Computed values

* La4O in Pm-3m: r²SCAN a 5.202 Å, density ρ 6.744 g/cm3, nearest-neighbor distance averaged over all atoms 2.816 Å
* GaNiSn in F-43m: vdW-DF3-opt1 density of electronic states g(E) within roughly 0.2 eV on either side of the Fermi level 0.370 states/eV per atom, avg. Fermi velocity v_F 8.904 10⁵ m/s
* Mg2P2Sr in P-3m1, uniaxial strain ε = +0.8% along [0001]: PBEsol min. optical phonon freq. at Γ (imag. as negative) 127.4 cm^-1, mean phonon thermal conductivity κ_ph at a temperature of 300 K 6.505 W/(m K), lattice thermal conductivity perpendicular to the c axis at 300 K 6.933 W/(m K), κ_ph ∥ c at 300 K 5.651 W/(m K), average κ_L at 300 K (isotopically pure) 6.587 W/(m K)
* AlGaO4Pb in P4/nbm: HSE06 density ρ 5.897 g/cm3, nearest-neighbor distance averaged over all atoms 1.917 Å, a 6.371 Å, lattice constant c 5.105 Å, average distance from the O site to its 2 nearest neighbors 1.823 Å
* AgCuSSe3SnSr in P1: PBEsol CBM effective mass 0.31 m_e
* AsSbSr3 in Pmmn, fixed Sr3AsBi cell: SCAN+rVV10 calculated minimum direct band gap 1.179 eV
* LaAuSn in P63mc: HSE06 volume per atom 26.1 Å³ per atom
* Al5As2Sb3 in I-4m2, ε_biax = -2% in the (001) plane: PBEsol volume per atom 26.1 Å³ per atom
* TaW in P2_1/m: LAK density of electronic states g(E) within roughly 0.2 eV on either side of the Fermi level 0.802 states/eV per atom, avg. Fermi velocity v_F 5.031 10⁵ m/s
* Cu2LaLuO2Se2 in P4mm, ε_biax = +1% in the (100) plane: r2SCAN+D4 static dielectric constant ε_0 21.2
* C4MoTi4W in Pm: PET-MAD-S 1.6 (machine-learned potential) volume per atom 11.6 Å³ per atom
* NbP2Y in R-3m: PBEsol orientation-averaged ρλ product 19.35 10⁻¹⁶ Ω m², (ρλ)_ab 17.50 10⁻¹⁶ Ω m², ρ_0 × λ (∥ c) 24.54 10⁻¹⁶ Ω m², VRH Poisson's ratio 0.255, polycrystalline P-wave velocity 6.558 km s⁻¹, transverse wave speed c_T in a polycrystalline solid 3.759 km s⁻¹